crystal; symmetry; case; method; result
Ge2Si7Cl; R-3m; -; HSE06 hybrid DFT; calculated direct band gap 1.66 eV
VTcOsP; I-4; -; r2SCAN meta-GGA; "shear elastic modulus 88.9 GPa; Young modulus 242 GPa"
Ga2TiO5; Cmcm; -; DFT (PBE); "crystal density 4.82 g/cm^3; energy above the lowest-energy combination of other phases 39 meV per atom; atomization energy per atom 5.51 eV per atom"
PrBi2O4I; P4/mmm; -; r2SCAN+rVV10; "crystal density 8.13 g/cm^3; energy above the lowest-energy combination of other phases -78 meV per atom"
USc2RhC4; Immm; -; r2SCAN meta-GGA; "maximum local magnetic moment 1.28 μB; saturation magnetization 0.00 T; abs(P(EF)) 0.0 %; energy gain of the FM state over the most stable alternative spin configuration -2 meV per magnetic atom"
VFe2Co; Fm-3m; -; r2SCAN meta-GGA; "maximum local magnetic moment 2.87 μB; saturation magnetization 1.36 T; abs(P(EF)) 25 %"
RbLuF4; R-3m; -; HSE06 hybrid DFT; calculated Eg 8.88 eV
LiBeP; F-43m; -; r2SCAN meta-GGA; ΔEf -0.58 eV per atom
TaCo; P4/mmm; without spin polarization; r2SCAN meta-GGA; "crystal density 14.40 g/cm^3; atomization energy per atom 6.32 eV per atom; D(EF) 0.894 per eV per atom"
NaMnCrCl6; P-31c; -; DFT (PBE); "maximum local magnetic moment 4.35 μB; saturation magnetization 0.47 T; energy gain of the FM state over the most stable alternative spin configuration 5 meV per magnetic atom"
Cu3MgCo4O12; Im-3; -; r2SCAN meta-GGA; ΔEf -1.16 eV per atom
RbBiF6; Fm-3m; -; DD-r2SCANH with spin-orbit coupling; energy by which the lowest direct gap exceeds the band gap with the DD-r2SCANH functional 0.23 eV
Cs2InCl5; Pnma; -; r2SCAN+rVV10; total magnetic moment per atom 0.00 μ_B/atom
ZrNbRu2; Fm-3m; -; r2SCAN meta-GGA; "maximum local magnetic moment 0.18 μB; saturation magnetization 0.05 T; abs(P(EF)) 41 %; energy gain of the FM state over the most stable alternative spin configuration 1 meV per magnetic atom"
Chevrel-phase TlMo6S8; -; -; r2SCAN meta-GGA; "crystal density 5.86 g/cm^3; energy above the lowest-energy combination of other phases 35 meV per atom; atomization energy per atom 4.74 eV per atom; D(EF) 0.67 per eV per atom"
Fe3VO6; Pna2_1; -; r2SCAN+U; "maximum local magnetic moment 3.90 μB; energy gain of the FM state over the most stable alternative spin configuration -179 meV per magnetic atom"
LiTlBaMgF6; F-43m; -; an optimally tuned hybrid with spin-orbit coupling; calculated Eg 8.13 eV
LiMn6Bi6; P-62m; -; DFT (PBE); ΔEf 0.19 eV per atom
Bi2S11; Pmn2_1; -; r2SCAN meta-GGA; "crystal density 3.13 g/cm^3; energy above the lowest-energy combination of other phases 52 meV per atom; atomization energy per atom 2.96 eV per atom"
CsOH·2H2O; P4mm; -; r2SCAN meta-GGA; ΔEf -1.22 eV per atom
BaB2Se4; Cccm; -; r2SCAN+rVV10; "crystal density 4.63 g/cm^3; atomization energy per atom 4.51 eV per atom"
NaCr2O5; C2/c; -; r2SCAN meta-GGA; "maximum local magnetic moment 1.96 μB; saturation magnetization 0.38 T; abs(P(EF)) 100 %; energy gain of the FM state over the most stable alternative spin configuration 14 meV per magnetic atom"
CeLuO3; Pnma; -; r2SCAN meta-GGA; "crystal density 8.37 g/cm^3; atomization energy per atom 7.10 eV per atom"
Ruddlesden-Popper SrLa2Al2O7; I4/mmm; -; HSE06 hybrid DFT; calculated direct band gap 4.68 eV